First-principles data

* bare Si(111), with adatoms and rest atoms (2×2), one impact of a neutral 50 eV Ar atom, 0° incidence, line of flight 1.28 Å from Si located 1.3 Å under the top and 1.35 Å from Si located 1.8 Å under the top, surface temperature 0 K, at the frame of greatest force on the projectile: RPBE on r²SCAN geometries (remark: not checked against measurements; one trajectory, not a mean) relative potential energy (reference: substrate at rest, projectile far from the surface) 15.39 eV